Calculated properties

CdLaPSe in P3m1 was studied in r²SCAN+rVV10, where its volume equals 28 Å³/atom.

Ba2PF in R-3m was studied in r²SCAN, where its calculated minimum vertical gap between the valence and conduction bands equals 1.39 eV and its calculated band gap with SOC equals 1.32 eV.

BaPdPt2 in C2/m was studied in r²SCAN, where its modulus of rigidity (G) equals 47 GPa and its Young modulus equals 123 GPa.

Within r²SCAN+rVV10, In$_{2}$CaTe$_{2}$ in R-3m is found to have an E$_{f}$ of -0.9 eV/atom.

Within r²SCAN, Ga$_{2}$Os$_{4}$Hf$_{3}$ in I4/mmm is found to have an E$_{f}$ of -0.6 eV/atom.

Within the study of doping limits (r²SCAN, against HSE06's band edges), Hf$_{4}$Cu$_{3}$K$_{5}$O$_{12}$ in P-62m is found to have an n-type Fermi-level pinning position below the conduction band edge of 2.66 eV.

Within r²SCAN, the (001) surface of CsSrRu4As4 in P4/mmm (another cut) is found to have a surface energy per unit area of 0.6 J m-2.

Within r²SCAN, Zr$_{2}$AlSiTe$_{2}$ in P-4m2 is found to have a ρ of 5.87 g/cm^3, a decomposition energy (negative if stable) of 95 meV atom⁻¹, a cohesive energy per atom of 4.82 eV/atom and a D(E$_{F}$) of 0.26 per eV per atom.

YIrZn in Cmcm was studied in r²SCAN, where its K$_{0}$ equals 126 GPa.

Within r²SCAN+U, the Magnéli phase Ti$_{6}$O$_{11}$(103) surface is found to have a H$_{2}$O adsorption energy (ΔE$_{ads}$) at a cationic metal or metalloid center of -1.65 eV, a NH$_{3}$ adsorption energy (ΔE$_{ads}$) at a cationic metal or metalloid center of -1.67 eV and a cation-site adsorption energy of H$_{2}$O relative to that of NH$_{3}$ of 0.02 eV.

Within r²SCAN, the CoReB(011) surface in Pnma (no spin) is found to have a workfunction of 5.2 eV.

Rh$_{3}$BaO$_{6}$ in Cmcm was studied in r²SCAN, where its modulus of rigidity (G) equals 45 GPa and its Young modulus equals 118 GPa.

Ga$_{2}$MgSiP$_{4}$ in Pmn2$_{1}$ was studied in r²SCAN, where its net magnetic moment μ equals 0.0 Bohr magnetons per atom.

NbTiS in P4/nmm was studied in r²SCAN, where its net magnetic moment μ equals 0.0 Bohr magnetons per atom.

Within r²SCAN, the (001) surface of RaBa3SrO(O2)4 in P4/nmm is found to have an ionization potential (semilocal DFT) of 4.39 eV and an E$_{vac}$ − E$_{CBM}$ (semilocal DFT) of 1.63 eV.

Re$_{4}$Ag$_{12}$O$_{16}$Te$_{3}$Se in R3 was studied in r²SCAN, where its net magnetic moment μ equals 0.0 Bohr magnetons per atom.

The (10-1) surface of Fe3Al3Si2 in P-1 was studied in r²SCAN, where its r2SCAN molecular adsorption energy of NH$_{3}$ equals -1.33 eV.

Within r²SCAN, SnSr$_{2}$GeO$_{6}$ in I4/m is found to have a volume of 12 Å³/atom.

Within r²SCAN+U, V$_{2}$Tm$_{2}$O$_{7}$ in P2$_{1}$ is found to have a volume of 11 Å³/atom.

Within r²SCAN+rVV10, CO$_{4}$SF$_{2}$ in P4$_{2}$cm is found to have a position of the hole polaron level relative to the valence band edge of 0.30 eV and a STH binding energy of 0.10 eV.

Within r²SCAN, IrOsTaMg in F-43m is found to have a calculated electronic band gap of 0.2 eV.

MoO$_{3}$ in P31c was studied in r²SCAN+U, where its modulus of rigidity (G) equals 42 GPa and its Young modulus equals 105 GPa.

Sn$_{3}$SiS$_{8}$ in C2/m was studied in r²SCAN+rVV10, where its modulus of rigidity (G) equals 21 GPa and its Young modulus equals 51 GPa.

HgSbP in P3m1 was studied in r²SCAN+rVV10, where its ρ equals 8.15 g/cm^3, its decomposition energy (negative if stable) equals 124 meV atom⁻¹, its cohesive energy per atom equals 2.23 eV/atom and its D(E$_{F}$) equals 0.27 per eV per atom.

GaSiTe in R-3m was studied in HSE06, where its calculated electronic band gap equals 1.2 eV.

Co2NbGa in Fm-3m was studied in r²SCAN, where its ρ equals 8.97 g/cm^3, its decomposition energy (negative if stable) equals -107 meV atom⁻¹, its cohesive energy per atom equals 5.00 eV/atom and its D(E$_{F}$) equals 0.20 per eV per atom.

Within r²SCAN, Be$_{8}$Ni$_{16}$Si$_{8}$H in I4mm (no spin) is found to have a ρ of 6.49 g/cm^3, a cohesive energy per atom of 4.84 eV/atom and a D(E$_{F}$) of 0.359 per eV per atom.

Na$_{2}$Si$_{4}$O$_{9}$ in P2$_{1}$/c (element: Si) was studied in an NMR calculation (GIPAW in r²SCAN-L), where its largest silicon-29 shielding tensor span (σ$_{33}$ − σ$_{11}$) equals 123 ppm.

Rh$_{3}$Ni$_{2}$La in P6/mmm was studied in r²SCAN, where its average vacancy-set energy equals 1.95 eV.

Within r²SCAN, the Co$_{2}$FeSi$_{3}$(131) surface in Cmmm is found to have a surface energy per unit area of 1.4 J m-2.

Within r²SCAN, ZrHfO$_{4}$ in Pc is found to have a modulus of rigidity (G) of 112 GPa and a Young modulus of 286 GPa.

Cu$_{4}$Se$_{5}$S in Pmmn was studied in r²SCAN, where its ρ equals 5.86 g/cm^3, its decomposition energy (negative if stable) equals 71 meV atom⁻¹, its cohesive energy per atom equals 3.23 eV/atom and its D(E$_{F}$) equals 0.64 per eV per atom.